Calculated properties

- LiAuH2 (R-3m), (11-20) surface plane, 11.0 Å film: r2SCAN+D3(BJ)-ATM (remark: doubtful: the k-points may have missed a band edge, or a crossing of bands) EA 3.71 eV
- Li6AsSb (P-6m2), O_i× defect, 24-atom cell, from the pure elements: AM05 (remark: doubtful: it includes the strain energy of another functional's geometry) formation enthalpy -2.40 eV
- lanthanum diselenide (P21/c), (001) surface plane, 4.2 Å film: PET-OMat-S (machine-learned potential) surface energy σ 0.39 J/m^2
- Pt2SSe3, Te_Se defect (site 2 of 2) in a sheet, 1 in 12: DFT-r2SCAN length of lattice vector a 6.364 Å, lattice constant b 7.345 Å, height difference Δz between the highest and lowest atoms 2.949 Å, average distance from the dopant site to its 3 nearest neighbors 2.643 Å, relative variation of the area per atom 0.840 %
- BeCd2O3 (Cmc21), (110) surface plane, 10.0 Å film: HSE12 calculated Eg^dir 2.308 eV
- Y6ZnSe5 (C2/m): DFT-PBEsol formation energy -1.63 eV/atom
- HgZnSTe (Cm): DFT-HSE06 formation energy -0.43 eV/atom
- Ti3Pd5 (P4/mmm), W substituting for Pd (next to 5 Pd and 5 Ti), 1 in 20: rMS-RPBEl (remark: doubtful: it includes the strain energy of another functional's geometry) energy of substitution 3.05 eV
- Ni3Ge (P63/mmc), V_Ni× defect, 24-atom cell, Ni-rich: MACE-MPA-0 (machine-learned potential) formation enthalpy 0.83 eV
- PtNiGe2 (P21/m), (010) surface plane, 9.0 Å film: DFT-r2SCAN density of states within about 0.2 eV of the Fermi energy 0.472 states/eV per atom
- NiAs-type PtSn, Na_Sn defect, 1 in 16: DFT-PBEsol energy of substitution 1.16 eV
- Ta2RuNiSn2 (I-42d): DFT-r2SCAN elastic stiffness c33 280.4 GPa, elastic stiffness c44 79.55 GPa, ν (Hill average) 0.298, polycrystalline longitudinal sound velocity 4.981 km s⁻¹, transverse sound velocity vt of the polycrystalline aggregate 2.671 km s⁻¹, elastic Debye temperature θD 334.9 K
- pyrochlore iridate Y2Ir2O7, Se_O defect (next to 2 Ir), 1 in 28: DFT-PBEsol density of states within about 0.4 eV of the Fermi energy 0.451 states/eV per atom
- Zr2Al2Si2C5 (R-3m): r2SCAN+D3(BJ) density of states within about 0.4 eV of the Fermi energy 0.127 states/eV per atom
- Ca3Mg6SbP2As3 (P31m): DFT-HSE06 crystallographic density Dx 3.171 g cm⁻³, mean distance to the closest neighbouring atom 2.702 Å, length of lattice vector a 7.555 Å, cell parameter along the c axis 7.145 Å, average distance between P and its 4 nearest neighbours 2.599 Å, average distance between Sb and its 4 nearest neighbours 2.814 Å
- CePtZn (Pnma), (001) surface, 4.0 Å film: DFT-PBEsol work function 3.22 eV
- UNi4Zn (F-43m), V_U× defect, 24-atom cell: DFT-HSE06 density of states within about 0.4 eV of the Fermi energy 0.604 states/eV per atom
- IrPdGe (P4/nmm), Co substituting for Ir, 1 in 8: DFT-PBEsol energy of substitution -0.28 eV
- r-boron nitride, O_N defect, 1 in 32: rVV10 energy of substitution 1.38 eV
- Ti2Ga (I4/mmm), Sn substituting for Ga, 1 in 9: DFT-r2SCAN energy of substitution 0.41 eV
- MnAs2F12, free-standing 2D crystal: DFT-PBEsol VBM depth below vacuum 7.99 eV
- Ru4PdSi5 (P4/mmm), (110) surface plane, 8.2 Å film: DFT-r2SCAN work function 4.93 eV
- SbVS4 (C2/m), free-standing 2D crystal, 1 layer: HSE06+D3(BJ) (remark: doubtful: it includes the strain energy of another functional's geometry) formation energy -0.65 eV/atom
- TiNb3C3 (R3m): rev-vdW-DF2 density of states within about 0.2 eV of the Fermi energy 0.524 states/eV per atom
- Co2AuSn4 (R-3m), (0001) surface, 9.0 Å film: DFT-HSE06 calculated band gap 0.00 eV
- Ca3TlN (Pm-3m), Pb_Ca defect, 1 in 24: BEEF-vdW density of states within about 0.4 eV of the Fermi energy 0.664 states/eV per atom
- Ti3Ir2NiIn2Al (Amm2), (010) surface plane, 12.6 Å film: DFT-PBEsol density of states within about 0.2 eV of the Fermi energy 0.792 states/eV per atom
- Cd3O2S (Cc), (010) surface, 5.7 Å film: DFT-HSE06 mean distance to the closest neighbouring atom 2.184 Å, z_max − z_min of the slab's atomic positions 4.976 Å, smallest interatomic separation 2.096 Å
- CaScCuS2Te (Cmcm), neutral Te-on-Cu antisite, 36-atom cell, from the pure elements: GAM (remark: doubtful: it includes the strain energy of another functional's geometry) formation enthalpy 3.35 eV
- LaIr2GeP (Cmme), Pb substituting for Ge, 1 in 6: DFT-HSE06 density of states within about 0.4 eV of the Fermi energy 0.374 states/eV per atom
- Sr3Ca3Zn4Ga2 (P3m1): MACE-MPA-0 (machine-learned potential) bulk elastic modulus 28 GPa
- hexagonal HoH3O3: DFT-HSE06 (remark: doubtful: the cells may be in different spin or electronic states, so their differences needn't come from the stated change) calculated band gap 5.38 eV